Crystal, Space group, Case, Functional, Remark, Surface energy [J/m²]
DyCo2B2(001), I4/mmm, "alternative termination, non-spin-polarized", r²SCAN, -, 2.12
Ru3Ga2Al2(001), I4/mmm, -, r²SCAN, -, 1.01
Sc4Ir7As6(110), Im-3m, -, r²SCAN, -, 1.31
NiSi3, P21/m, "(001) surface, no spin", r²SCAN+rVV10, -, 1.11
lithium stannate(10-1), C2/m, -, r²SCAN, -, 0.95
Ce2ZrO6(311), Ccce, -, r²SCAN, -, 0.93
Cu3Zn2TaO6(13-1), C2/m, -, r²SCAN, -, 0.73
Ba4Sr3LaIr4Ta4O24(210), P-43m, -, r²SCAN, -, 1.13
Te7O6F30, P-1, (11-1) surface, r²SCAN+rVV10, -, 0.15
HfTaSi, Pnma, (112) surface, r²SCAN, -, 2.52
dinickel germanide(30-32), P-62m, without spin polarization, GGA-PBEsol, perhaps lowered by a distortion, 1.67
Sc2TeO6, P321, (10-10) surface, r²SCAN, -, 1.50